| crystal | symmetry | case | experimental value | method | remark | heat of formation [eV/atom] |
|---|---|---|---|---|---|---|
| Li3As | Fm-3m | - | Li3As (P63/mmc): formation enthalpy -340 kJ/mol | PBE+D3(BJ) | doubtful: it includes the strain energy of another functional's geometry | -0.8 |
| triclinic Mg3SnGe2Si2N8 | P1 | - | - | SevenNet-0 (machine-learned potential) | - | -0.7 |
| orthorhombic AgInSn | Amm2 | - | - | PBEsol | - | 0.0 |
| MgI2O6 | P3 | sheet, 1 layer | - | revTPSS | doubtful: it includes the strain energy of another functional's geometry | -0.8 |
| YAl3F12 | Im-3m | - | - | PBEsol | - | -3.7 |
| cubic strontium difluoride | - | - | formation enthalpy -1215 kJ/mol, or -4.198 eV/atom (298 K) | WC | - | -4.2 |
| monoclinic Fe2CoPt2Ni3 | C2/m | - | - | RPBE | doubtful: it includes the strain energy of another functional's geometry | -0.1 |
| FeMo2Ni2 | C2/m | - | - | LDA | not the ground state; doubtful: it includes the strain energy of another functional's geometry | 0.0 |
| hexagonal iron monogermanide | P6/mmm | - | - | LDA | doubtful: it includes the strain energy of another functional's geometry | -0.2 |
| Cd2Zn2TeSe3 | R3m | - | - | MACE-MPA-0+D3(BJ) (machine-learned potential) | - | -0.5 |
| orthorhombic VTaO4 | Cmmm | - | - | PBE | doubtful: it includes the strain energy of another functional's geometry | -2.6 |
| trigonal InGa2Al3P6 | P31m | - | - | TPSS | doubtful: it includes the strain energy of another functional's geometry | -0.5 |
| orthorhombic diantimony tritelluride | Immm | - | Sb2Te3 (rhombohedral, R-3m): formation enthalpy -0.117 eV/atom (298 K) | LDA | doubtful: it includes the strain energy of another functional's geometry | 0.0 |
| orthorhombic ScTiB4 | Immm | - | - | r2SCAN | doubtful: it includes the strain energy of another functional's geometry | -1.0 |
| CdBiO2Br | P21/m | - | - | r2SCAN | doubtful: it includes the strain energy of another functional's geometry | -1.3 |
| orthorhombic AsNbO4 | Pna2_1 | - | - | PBE | doubtful: it includes the strain energy of another functional's geometry | -2.0 |